First-principles data

| Crystal | Space group | Case | Functional | Remark | Result |
|---|---|---|---|---|---|
| GaCuMg4 | I422 | biaxially strained by +1.6% in the (110) plane | DFT-r2SCAN | doubtful | energy relative to the unstrained cell 3.102 meV/atom |
| Rh (rhodium) | - | +2.4% uniaxial deformation along [111] | PET-MAD-S 1.6 (machine-learned potential) | - | energy relative to the unstrained cell 9.480 meV/atom; uniaxial stress, positive in tension 8.972 GPa |
| VO2 (vanadium dioxide) | Cmcm | biaxially strained by +2.25% in the (001) plane | PET-OMat-S (machine-learned potential) | - | energy relative to the unstrained cell 7.924 meV/atom; mean in-plane stress, positive in tension 4.507 GPa |
| Mg4Cd2S5Se | P3m1 | +3% [11-20]/[0001] shear strain | PET-MAD-S 1.6 (machine-learned potential) | - | energy relative to the unstrained cell 1.225 meV/atom; shear stress 0.514 GPa |
| InAl3BAs5 | R3m | +0.75% shear strain between [11-20] and [1-100] | mBEEF | doubtful: the k-mesh, or the interpolation on it, may be too coarse | energy relative to the unstrained cell 0.113 meV/atom; shear stress 0.278 GPa |
| Ru (ruthenium) | - | +1.5% uniaxial deformation along [11-20] | EAM (force field) | - | energy relative to the unstrained cell 3.570 meV/atom; uniaxial stress, positive in tension 3.689 GPa |
| PuSe2 | P4/nmm | +1.5% biaxial strain in the (001) plane | MACE-MPA-0 (machine-learned potential) | - | energy relative to the unstrained cell 4.651 meV/atom; mean in-plane stress, positive in tension 2.081 GPa |
| AuV8 | I4/mmm | -1% uniaxial deformation along [001] | MACE-MPA-0 (machine-learned potential) | - | energy relative to the unstrained cell 0.713 meV/atom; uniaxial stress, positive in tension -1.641 GPa |
| monoclinic magnesium tungstate | - | +0.75% uniaxial deformation along [100] | DFT-PBEsol | - | energy relative to the unstrained cell 0.242 meV/atom; uniaxial stress, positive in tension 1.161 GPa |
| Li6UO6 (hexalithium uranate) | R-3m | +2% uniaxial deformation along [1-100] | BEEF-vdW | - | energy relative to the unstrained cell 1.846 meV/atom; uniaxial stress, positive in tension 2.147 GPa |
| VCr2CdO6 | R3 | +1% uniaxial deformation along [11-20] | MACE-MPA-0 (machine-learned potential) | - | energy relative to the unstrained cell 0.642 meV/atom; uniaxial stress, positive in tension 1.875 GPa |
| Ni4Ta3 | I4/mmm | biaxially strained by -0.8% in the (110) plane | SevenNet-l3i5 (machine-learned potential) | - | energy relative to the unstrained cell 1.766 meV/atom; mean in-plane stress, positive in tension -2.560 GPa |